crystal	symmetry	case	functional	result
Rb2PtI6	Fm-3m	-	DFT-r2SCAN	formation energy -1.1 eV/atom
barium lead tin oxide (BaPbSn₂O₆)	I4̄2m	+3% (001) biaxial strain	DFT-PBE	mean electron effective mass 0.51 m_e